Simulation summary

When Mg₂RhAl₆ intermetallic [P-3m1] is calculated with r²SCAN, the number of 4d electrons per rhodium atom in filled states is 8.6, the occupied Rh 4d band centre relative to EF is -3.07 eV, the number of 3p electrons per aluminum atom in filled states is 2.4 and the occupied Al 3p band centre relative to EF is -3.76 eV. When CsCa(CO₃)₂ [C2/c] is calculated with r²SCAN, the number of 5p electrons per cesium atom in filled states is 6.0, the occupied Cs 5p band centre relative to EF is -6.41 eV, the number of 2p electrons per carbon atom in filled states is 1.3, the occupied C 2p band centre relative to EF is -6.04 eV, the number of 2p electrons per oxygen atom in filled states is 4.8 and the occupied O 2p band centre relative to EF is -3.26 eV.